Calculated properties

| crystal | functional | interlayer binding energy [meV Å⁻²] | vdW gap width [Å] | interfacial dipole step ΔV [eV] |
|---|---|---|---|---|
| vertical Ca(OH)$_{2}$/SnS heterostructure of monolayers | r²SCAN+rVV10 | 14.0 | 2.39 | -0.297 |
| vertical WSi$_{2}$N$_{4}$/ZrS$_{3}$ heterostructure of monolayers | r²SCAN+rVV10 | 19.4 | 3.30 | -0.0992 |
| SnO on HfNCl | r²SCAN+rVV10 | 10.3 | 3.89 | 0.0574 |
| Mo0.75W0.25Se2 on PtTeS | r²SCAN+rVV10 | 16.5 | 3.35 | -0.226 |
| CdPSe3 on SnS | r²SCAN+rVV10 | 15.3 | 3.45 | -0.0199 |
| In2Se3-oct on BiTeCl | r²SCAN+rVV10 | 10.2 | 3.35 | 0.0536 |
| vertical Mg(OH)$_{2}$/HfNI heterostructure of monolayers | r²SCAN+rVV10 | 13.9 | 2.56 | -0.101 |
| BiI3 on GeSe | r²SCAN+rVV10 | 13.7 | 3.51 | -0.0454 |